We ran PBEsol on HSE06 geometries on the complex formed by an O vacancy and a Sc-on-Hf substitution (V_O–Sc_Hf) in ferroelectric orthorhombic HfO2 (charge +2, spin 1/2, on the O site with 3 Hf at a mean 2.10 Å, about C1 symmetry, nucleus: Sc with 6 O at 2.05 to 2.26 Å, part of the defect, 2.26 Å from the atom with the most spin) (remark: the electron may be partly the host's own) and found that its N↑ − N↓ in the atom's Voronoi cell is -0.007 electrons.
We ran HSE on the complex formed by a Si-on-C antisite and an O-on-C substitution (Si_C–O_C) in 4H-SiC (No. 186) (4H polytype, charge +1, spin 1/2, on the hexagonal site of C and the quasi-cubic site of C, about Cs symmetry, nucleus: Si with 4 Si at 2.15 to 2.20 Å, part of the defect, 3.12 Å from the atom with the most spin) (remark: this charge is never the stable one) and found that its N↑ − N↓ in the atom's Voronoi cell is 0.011 electrons and its d-projected spin magnetization within the atom's PAW sphere is 0.002 electrons.